the Bethe-Salpeter equation (on r2SCAN's bands) run on SnTi3O8 (Immm) finished: binding energy of the lowest singlet exciton by the Bethe-Salpeter equation = 0.297 eV, height of the lowest singlet exciton above the lowest triplet = 11.0 meV, separation of the lowest singlet from the first that isn't dark = 161 meV
the Bethe-Salpeter equation (on r2SCAN's bands) run on CeBaN2 (P6_3/mmc) finished: binding energy of the lowest singlet exciton by the Bethe-Salpeter equation = 0.071 eV, separation of the lowest singlet from the first that isn't dark = 1 meV
the Bethe-Salpeter equation (on r2SCAN's bands) run on Au2Se3O10 (Cmc2_1) finished: binding energy of the lowest singlet exciton by the Bethe-Salpeter equation = 1.010 eV, height of the lowest singlet exciton above the lowest triplet = 268.8 meV, separation of the lowest singlet from the first that isn't dark = 492 meV
the Bethe-Salpeter equation (on r2SCAN's bands) run on CeSr2O4 (Pbam) finished: binding energy of the lowest singlet exciton by the Bethe-Salpeter equation = 1.775 eV, height of the lowest singlet exciton above the lowest triplet = 375.0 meV, best-polarised oscillator strength of the first bright exciton = 0.3 per nm³, total oscillator strength of the first bright exciton = 0.11 per nm³, separation of the lowest singlet from the first that isn't dark = 773 meV, height of the first bright exciton above the lowest singlet = 1015 meV
the Bethe-Salpeter equation (on r2SCAN's bands) run on TiMgLa2O6 (P2_1/c) finished: binding energy of the lowest singlet exciton by the Bethe-Salpeter equation = 0.851 eV, height of the first bright exciton above the lowest singlet = 85 meV, separation of the lowest singlet from the first that isn't dark = 17 meV, total oscillator strength of the first bright exciton = 0.25 per nm³, best-polarised oscillator strength of the first bright exciton = 0.8 per nm³, height of the lowest singlet exciton above the lowest triplet = 103.9 meV
the Bethe-Salpeter equation (on r2SCAN's bands) run on Hf2Sr3O7 (Ccce) finished: binding energy of the lowest singlet exciton by the Bethe-Salpeter equation = 0.606 eV, height of the lowest singlet exciton above the lowest triplet = 59.8 meV, best-polarised oscillator strength of the first bright exciton = 2.2 per nm³, total oscillator strength of the first bright exciton = 0.73 per nm³, separation of the lowest singlet from the first that isn't dark = 0.000 meV, height of the first bright exciton above the lowest singlet = 0.000 meV
the Bethe-Salpeter equation (on r2SCAN's bands) run on Nd4OS4Cl2 (Cmc2_1) finished: binding energy of the lowest singlet exciton by the Bethe-Salpeter equation = 0.307 eV, height of the lowest singlet exciton above the lowest triplet = 144.4 meV, best-polarised oscillator strength of the first bright exciton = 0.43 per nm³, total oscillator strength of the first bright exciton = 0.14 per nm³, separation of the lowest singlet from the first that isn't dark = 53 meV, height of the first bright exciton above the lowest singlet = 53 meV